Calculated properties

Within a mean-field microkinetic model on optB88-vdW//rev-vdW-DF2 (worse than guessing on published processes), thermal atomic layer deposition of iridium on Ir(100) from iridium acetylacetonate (Ir(acac)3) and O2 (doses: 10 Pa for 2 s then 100 Pa for 10 s, with 5 s purges, acac: acetylacetonate) (remark: this model missed its lab check; the model has no sink for the precursor's carbon, so any that stays limits growth; no sign that the precursor is stable; saturation is unsure, as dense layers rebuild the surface; near this end, the outcome rests on a by-product's vapour pressure, which is very unsure; near this end, etching may be this functional's error) is found to have a maximum ALD window temperature in a 50–400 °C scan of 375 °C.